Calculations on the gas-phase addition Mo((CH3)3CN)2Cl2 + SiH2Cl2 → Mo(SiH2ClNC(CH3)3)((CH3)3CN)Cl3 with ωB97X-D3(BJ) yield a Hirshfeld atomic charge q(Mo) in the product of 0.72 e and a Hirshfeld atomic charge q(Si) in the product of 0.37 e.

With ωB97X-D3(BJ), we obtain for the addition Mo((CH3)3CN)2(N(CH3)2)2(g) + CH3OH(g) → Mo((CH3)3CNH)((CH3)3CN)(N(CH3)2)2(CH3O)(g) a Hirshfeld atomic charge q(Mo) in the product of 0.82 e.